| Crystal | Space group | Case | Method | Substitution energy E_sub [eV] |
|---|---|---|---|---|
| beta-Ti3Au | #223 | Mo on the Au site (Mo_Au), 1 in 8 | DFT-r2SCAN | 1.88 |